Simulation summary

BaSF(1 0 0) slab (C2/m), 5.9 Å thick layer
functional: r2SCAN
E_vac − E_CBM: 1.1 eV

ErSeI (Pmmn), two-dimensional (2D) nanosheet, 1-layer-thick film
functional: HSE06+D3(BJ)
remark: not the ground state
E_vac − E_CBM: 3.8 eV

cadmium dibromide, Cd-site Tl in a sheet, site fraction 1/12
functional: HSE06
E_vac − E_CBM: 5.8 eV

stannic selenide (R3̄m), two-dimensional (2D) nanosheet, 2L
functional: r2SCAN
E_vac − E_CBM: 5.4 eV
measured: SnSe2 (P-3m1): electron affinity 5.18 eV (n-type)

ZnCd₂PbSe₄(0 1 0) slab (Cm), 4.2 Å thick layer
functional: r2SCAN
E_vac − E_CBM: 2.9 eV

TiS₂I₂, Ti-site vanadium in a sheet, site fraction 1/8
functional: r2SCAN
E_vac − E_CBM: 5.0 eV

In₂MgPo₄(1 0 1) slab (I4̄2m), 17.1 Å thick layer
functional: r2SCAN
E_vac − E_CBM: 4.4 eV

MnPt3O8, sheet
functional: PBEsol
E_vac − E_CBM: 6.1 eV

PtSbAs(0 0 1) slab (P2₁3), 6.2 Å thick layer
functional: r2SCAN
E_vac − E_CBM: 4.6 eV

CdPb₃SSe₃, two-dimensional (2D) nanosheet
functional: SCAN
remark: doubtful
E_vac − E_CBM: 3.4 eV

Zr2CoS4 (Cm), (010) surface, 3.6 Å film
functional: HSE12s
remark: doubtful: this k-mesh is coarse for a metal
E_vac − E_CBM: 4.3 eV

magnesium telluride, thin film exposing the (010) face, film thickness ~14 Å
functional: LDA
E_vac − E_CBM: 3.7 eV

Sn₂Pb₂SeTe₃(101̄0) slab (R3̄m), 6.4 Å thick layer
functional: r2SCAN
E_vac − E_CBM: 4.3 eV

PbLi₂GeSe₄(1 0 0) slab (I4̄2m), 3.4 Å thick layer
functional: PBEsol
E_vac − E_CBM: 3.8 eV

LaSrAsS(112̄0) slab (R3m), 8.6 Å thick layer
functional: r2SCAN
E_vac − E_CBM: 2.5 eV

Pt₄S₃Se₃Te₂ (Cm), two-dimensional (2D) nanosheet, 2L
functional: rMGGAC
remark: doubtful
E_vac − E_CBM: 5.3 eV

gallium sesquiselenide (C2/m), two-dimensional (2D) nanosheet, 2L
functional: r2SCAN+D3(BJ)
E_vac − E_CBM: 3.9 eV

ZnHgMgS₃(0 1 0) slab (Imm2), 8.0 Å thick layer
functional: LDA
E_vac − E_CBM: 4.6 eV

dilithium oxide(1 1 0) slab (P4₂/mnm), 12.1 Å thick layer
functional: LDA
E_vac − E_CBM: 1.2 eV

GaIn₅Sb₆(1 0 0) slab (C2), 20.5 Å thick layer
functional: HSE06
E_vac − E_CBM: 4.0 eV

Pb₂SeTe(1 0 0) slab (Pmmn), 4.4 Å thick layer
functional: HSE12
E_vac − E_CBM: 3.2 eV

ZnMg₂Te₃(0 1 0) slab (Cc), 20.1 Å thick layer
functional: PBEsol
E_vac − E_CBM: 3.6 eV

Al₃In₂PAs₄(0 1 0) slab (Cm), 8.2 Å thick layer
functional: HSE06
E_vac − E_CBM: 3.9 eV

HgI2, sheet
functional: LDA
E_vac − E_CBM: 4.6 eV

Al₄InP₄As(112̄0) slab (R3m), 4.0 Å thick layer
functional: PBEsol+D3(BJ)
E_vac − E_CBM: 3.6 eV

Zr₃S₂Se₄, neutral Zr-site vacancy (next to 4 S and 2 Se) in a sheet, 27 atoms/cell
functional: rev-vdW-DF2
remark: doubtful
E_vac − E_CBM: 5.0 eV

TlBeCl₃(1 1 0) slab (C2/m), 13.5 Å thick layer
functional: r2SCAN+SOC
E_vac − E_CBM: 2.9 eV

ScRbTe₂(112̄0) slab (R3̄m), 4.3 Å thick layer
functional: TASK
E_vac − E_CBM: 2.2 eV

NbK₃O₂S₂(1 1 0) slab (Fmm2), 17.2 Å thick layer
functional: HSE06
E_vac − E_CBM: 2.2 eV

TiInF₅(0 1 0) slab (Imm2), 8.9 Å thick layer
functional: r2SCAN
E_vac − E_CBM: 5.2 eV

CaP₄(0 1 0) slab (P2₁/c), 5.2 Å thick layer
functional: PBEsol
E_vac − E_CBM: 4.7 eV

Ag2ClBr (I-42d), (110) surface, 10.6 Å film
functional: TASK
E_vac − E_CBM: 3.8 eV